thermal ALD of Ni2Si on Ni-terminated δ-Ni2Si(100) (axes b < a < c) from Ni(dmap)2, then Si2Cl6, then H2, doses: 10 Pa for 2 s then 100 Pa for 10 s then 100 Pa for 10 s, with 5 s purges, dmap: 1-dimethylamino-2-propoxide
functional: a mean-field microkinetic model on RPBE//rev-vdW-DF2 (worse than guessing on published processes)
remark: this model missed its lab check; growth from the precursor alone may be false; the model has no sink for the precursor's carbon, so any that stays limits growth; some by-products' volatility is assumed; no growth of Ni2Si; that may be false, as this functional puts deposition too far uphill; not yet steady
net Ni gain per ALD cycle at a substrate temperature of 200 °C: 0.011 atoms/nm²
net Si gain per ALD cycle at a substrate temperature of 200 °C: 0.00 atoms/nm²
net Ni gain per ALD cycle at a substrate temperature of 300 °C: 0.026 atoms/nm²
net Si gain per ALD cycle at a substrate temperature of 300 °C: 0.00 atoms/nm²
net Ni gain per ALD cycle at a substrate temperature of 400 °C: 0.0074 atoms/nm²
net Si gain per ALD cycle at a substrate temperature of 400 °C: 0.00 atoms/nm²

thermal ALD of NiSi on Ni/Si-terminated NiSi(111) from Ni(iPr-dad)2, then SiH4, then H2, doses: 10 Pa for 2 s then 100 Pa for 10 s then 100 Pa for 10 s, with 5 s purges, iPr-dad: 1,4-diisopropyl-1,4-diazabutadiene
functional: a mean-field microkinetic model on rev-vdW-DF2 (worse than guessing on published processes)
remark: this model missed its lab check; growth from the precursor alone may be false; the model has no sink for the precursor's carbon, so any that stays limits growth; no growth of NiSi, with solid SiC favoured; that may be false, as this functional puts deposition too far uphill
net Ni gain per ALD cycle at a substrate temperature of 300 °C: 0.033 atoms/nm²
net Si gain per ALD cycle at a substrate temperature of 300 °C: 0.066 atoms/nm²